Calculated properties

formula; space group; case; method; remark; result
monoclinic hafnia; -; F incorporated on the O sublattice adjacent to a missing O atom (FO–VO), charge state -1, at two O sites coordinated by 4 Hf at 2.14–2.25 Å and 3 Hf at 2.04–2.14 Å, respectively; DFT-r2SCAN; such values missed their lab check; "initial-state O 1s binding-energy shift from the perfect crystal (one atom 2.0 Å from the defect's centre) -0.03 eV; initial-state O 1s binding-energy shift from the perfect crystal (one atom 2.1 Å from the defect's centre) -0.13 eV; initial-state O 1s binding-energy shift from the perfect crystal (one atom 2.9 Å from the defect's centre) -0.19 eV; initial-state O 1s binding-energy shift from the perfect crystal (one atom 3.0 Å from the defect's centre) -0.39 eV; initial-state O 1s binding-energy shift from the perfect crystal (one atom 3.2 Å from the defect's centre, the lower in value of 2 sorts there) -0.35 eV; initial-state O 1s binding-energy shift from the perfect crystal (one atom 3.2 Å from the defect's centre, the higher in value of 2 sorts there) -0.18 eV"
amorphous indium gallium zinc oxide (In:Ga:Zn = 2:1:3 in atomic ratio) with interstitial oxygen; -; at a site where it rests at charge 0 as a peroxide ion, with O bonded to Zn at 1.90 Å, Zn at 2.05 Å, and O bonded to Zn at 2.08 Å, Zn at 2.12 Å, In at 2.14 Å, Fermi level at the conduction band minimum, against ½O2; DD-PBE0; "a learned potential made the glass; not checked against measurements, and a related check on crystals missed; a single hole may be bound too weakly; one site in one model"; formation energy (charge -1) -0.33 eV
h-boron nitride; P6_3/mmc; O incorporated on the N sublattice adjacent to a missing B atom (ON–VB), at the measured lattice, charge -2, atom: O with 2 B at 1.37 Å, part of the defect; PBEsol ΔSCF on r2SCAN geometries; such values missed their lab check; core-level O 1s binding-energy shift (relative to O on N's site at charge +1) -5.29 eV
Ru(0001)-(2×2) with 0.25 ML of O in hcp sites; -; "surface Ru atom (bonded to O and 9 Ru, and to I of the adsorbate; 1.1 Å below the adsorbate-free surface's top heavy atom; one of 4 alike) beside reacted SiI4 (split into ISi (on O and Ru) and 3 × I (on Ru)), at a coverage of 0.99/nm²"; PBEsol ΔSCF on r2SCAN+rVV10 geometries; "its lab check passed, but had no case like this; other products may be lower"; "core-level Ru 3d5/2 binding energy (from the Fermi level, calibrated to one measured line) 280.03 eV; core-level Ru 3d5/2 binding-energy shift (relative to the substrate's own line) 0.04 eV"
clean (10-10)-oriented AlN surface; -; "surface N atom (bonded to H and 3 Al; level with the adsorbate-free surface's top heavy atom) beside reacted H2S (split into SH (on Al) and H (on N)), at a coverage of 1.08/nm²"; r2SCAN+rVV10; other products may be lower; "bond length N-H 1.02 Å; shortest bond length N-Al 1.89 Å; longest bond length N-Al 1.92 Å"
Cr-doped polar orthorhombic HfO2 (Pca2₁) with Cr on 6.25% of cation sites and charge-compensating vacancies on 1.56% of O sites; -; zero stress, single Hf30Cr2O63 SQS, single domain, axis 1 ∥ long axis, axis 3 ∥ P (fluorite reference); DFT-HSE06; not checked against measurements; "elastic constant C44 93 GPa; elastic constant C55 74 GPa; elastic constant C66 125 GPa"
the reaction Al(MeCp)(CH3)* → Al(MeCp)* + CH3* on Al/Sc-terminated Al3Sc(111); -; -; RPBE//rev-vdW-DF2; this method puts whole depositions too far uphill; reaction energy (each species adsorbed separately) -0.45 eV
Cu at the coincidence-site-lattice interface Ru(0001)/β-Si3N4(0001); -; 1 solute per 1.58 nm², 25:3 surface unit cell match, twist angle 30°, Si3N4 strain 2.6% and 2.6%; RPBE; "the same calculation in r2SCAN missed its lab check; an idealized interface, with no sites tried inside the Si3N4; includes a transfer of charge that parted faces wouldn't have"; Rice-Wang change in the work of separation per solute atom (negative if embrittling) (solute on the Si3N4 fracture surface) 0.86 eV
amorphous Si3N4 with 4.3 NH2 and 4.3 NH per nm²; -; "reaction RuO4 → RuO4* (in which the surface's Si-N bond parts) at a full inhibitor layer of HCOOH (bound by HCOOH + NH2* → CHO2* + NH3; 4.3 per nm²), less one molecule per cell,, 1.16 nm² cell, gas at 10 Pa"; transition-state theory on r2SCAN+rVV10; "not checked against measurements; a higher saddle may lie on the way; from a constrained structure, not a true saddle; its edge-sharing tetrahedra may be unusually reactive; one patch of a glass that a learned potential made; other bonds change too; the product can fall back, so it assumes a further step that takes 1 s; the slab has a lower form; with estimated vibrations"; "log10 of the net rate per site in s⁻¹, ignoring competing reactions (150 °C) -22.1; log10 of the net rate per site in s⁻¹, ignoring competing reactions (250 °C) -17.8; log10 of the net rate per site in s⁻¹, ignoring competing reactions (350 °C) -15.8"
clean (100) surface of germanium with p(2×2) ordering of buckled dimers; -; C atom (bonded to 3 H and C) of intact adsorbed acetic acid, at a coverage of 0.78/nm²; PBEsol ΔSCF on r2SCAN+rVV10 geometries; "not checked against measurements; less sure, as electrons probably drifted into a level that the hole pulls down"; core-level C 1s binding-energy shift (relative to C bonded to 3 H and C in gaseous AcOH) -0.51 eV
(110)-oriented RuAl with a clean surface; -; etch step CHF3(g) → CHF2 (on 2 Ru) + F (on 1 Al and 1 Ru) (CHF3 breaking its C-F bond), 1.00 nm² slab cell; RPBE//r2SCAN+rVV10; "not checked against measurements; its electronic state is in doubt; r2SCAN+rVV10's magnetism here may be an artefact"; "adsorption energy before reaction (negative if bound) 0.11 eV; reaction energy (from the separated reactants to the product) -0.15 eV"
SiBr4* → SiBr3* + Br* on Si-terminated TiSi(210) (b < c < a); -; -; r2SCAN+rVV10//rev-vdW-DF2; "the same calculation in rev-vdW-DF2 missed its lab check; the saddle is mainly another motion than the bond's breaking"; "activation barrier from the adsorbed reactant 0.20 eV; energy of the transition state relative to the gas-phase reactant -0.56 eV"